{"formula": "F2 Hg1 Mn1", "sg": "C2/m", "xc": "HSE06", "largest on-site spin moment [μB]": 4.646}
{"formula": "Al3 Nb4", "sg": "I4/mmm", "xc": "PBEsol+DMFT", "largest paramagnetic-state d-shell local moment at long times [μB]": 0.126, "largest equal-time local magnetic moment of any d shell [μB]": 1.748, "quasiparticle mass renormalisation": 1.098}
{"formula": "Ag2 Cu1 Pd1 Sn2", "sg": "Immm", "xc": "r2SCAN", "near-Fermi-level density of states (DOS, window half-width ≈ 0.2 eV) [states/eV per atom]": 0.344}
{"formula": "C2 N2 Se3", "sg": "Pnma", "case": "lattice fixed to that of C2N2S3", "xc": "r²SCAN+D4", "calculated min. direct gap [eV]": 2.087}
{"formula": "Cd1 Mg2 Ti1", "sg": "P4/mmm", "xc": "MACE-MPA-0 (machine-learned potential)", "Hill shear modulus [GPa]": 33.19, "Young's modulus (Voigt–Reuss–Hill average) [GPa]": 84.18, "C11 [GPa]": 78.79, "C12 [GPa]": 54.30, "C13 [GPa]": 47.17, "C33 [GPa]": 89.38}
{"formula": "Cl6 Ge1 Pb2", "sg": "R-3m", "xc": "MGGAC", "directional harmonic mean hole mass ⟨1/mh*⟩⁻¹ [m₀]": 1.824}
{"formula": "Pt2 Se6 Te1", "sg": "P-31m", "xc": "TM", "remark": "doubtful: it relaxed to a cell whose proportions differ from the given one's by over 8%", "formation enthalpy [eV atom⁻¹]": -0.20}
{"formula": "C2 Cl4 N3 P1", "sg": "Cmcm", "case": "at a pressure of 2 GPa", "xc": "r²SCAN+D3(BJ)", "maximum first-shell bond length around chlorine [angstrom]": 1.966, "volume change [%]": -10.55}
{"formula": "Cd4HgS2Te3", "sg": "Cm", "xc": "TASK", "calculated min. direct gap [eV]": 1.286}
{"formula": "Al1 As1 Ga1 P1", "sg": "Pmm2", "case": "ε_biax = +2.25% in the (100) plane, all other strains zero", "xc": "DD-RSH-CAM", "calculated min. direct gap [eV]": 2.025}
{"formula": "Se1 Te1 Zr1", "sg": "C2/m", "xc": "r²SCAN+rVV10", "formation enthalpy [eV atom⁻¹]": -1.30}
{"formula": "LaYbH2O4", "sg": "Pm", "xc": "RS-DDH", "E_onset (α = 10 μm⁻¹) [eV]": 7.166, "reflectance at 589 nm [%]": 8.361, "RI at 589 nm": 1.813, "extinction coefficient k at 589 nm": 0.000, "RI at 193 nm": 2.122, "extinction coefficient k at 193 nm": 0.007}